Calculated properties

CdZn3O4 (space group P3m1), (11-20) surface, 5.0 Å film
functional: GGA-PBE
E_surf: 0.76 J m-2

(11-20)-oriented WC-type NW surface, 5.7 Å film
functional: r²SCAN
E_surf: 1.81 J m-2

(11-20)-oriented CuS2Sc surface (space group #156), 9.4 Å film
functional: GGA-PBE
E_surf: 0.60 J m-2

ZnSiN2 (space group R3m), (11-20) surface, 6.1 Å film
functional: optB88-vdW
remark: doubtful: it includes the strain energy of another functional's geometry
E_surf: 1.51 J m-2

(100)-oriented beta-Ga2O3 surface (space group #12), 6.0 Å film
functional: DFT-LDA
E_surf: 0.84 J m-2

(110)-oriented InN5Sc4 surface (space group #139), 6.8 Å film
functional: r²SCAN
E_surf: 1.26 J m-2

Ca2Sn (space group Pnma), (001) surface, 19.2 Å film
functional: PBE+D3(BJ)
remark: doubtful: it includes the strain energy of another functional's geometry
E_surf: 1.17 J m-2

(0001)-oriented dhcp Au surface, 16.7 Å film
functional: PET-MAD-S 1.6 (machine-learned potential)
E_surf: 0.78 J m-2
expt.: Au (fcc, Fm-3m): mean surface energy = 1.4 J/m²